First-principles data

r2SCAN+rVV10 run on intermetallic ZrVZn (space group I4/mmm) finished: ΔE_f = -0.08 eV per atom
DFT (r2SCAN) run on ZrNiAl-type GdPdAl finished: ΔE_f = -0.85 eV per atom